r²SCAN gives La12ZnSi5 (space group Immm) a formation energy of -0.5 eV/atom. r2SCAN+rVV10 predicts that rubidium thallium protactinium selenide (RbTl2PaSe4) (space group P2/m) has a formation energy of -1.1 eV/atom.